Simulation summary

YZrSe3 [C2] by r2SCAN+rVV10 → ρλ figure of merit along the worst transport axis 49.1 ×10⁻¹⁶ Ω m²
SrY₂Mg [P4mm, #99] by r²SCAN → ρλ figure of merit along the worst transport axis 88.3 ×10⁻¹⁶ Ω m²
Y₆PdZn₅ [Immm, #71] by r²SCAN → ρλ figure of merit along the worst transport axis 19.6 ×10⁻¹⁶ Ω m²
Nb3Ru4Ga [R-3m] by r²SCAN → ρλ figure of merit along the worst transport axis 30.4 ×10⁻¹⁶ Ω m², transport spin polarization 24 %
BaNiSi₃ [I4mm, #107] by r²SCAN → ρλ figure of merit along the worst transport axis 26.2 ×10⁻¹⁶ Ω m²
MgAgIn₂ [R3̄m, #166] by r²SCAN → ρλ figure of merit along the worst transport axis 15.8 ×10⁻¹⁶ Ω m²
WNi2Ir [Pmmn] by r²SCAN → ρλ figure of merit along the worst transport axis 19.9 ×10⁻¹⁶ Ω m²
NiPt [Pmmm, #47] by r²SCAN → ρλ figure of merit along the worst transport axis 8.74 ×10⁻¹⁶ Ω m², transport spin polarization 29 %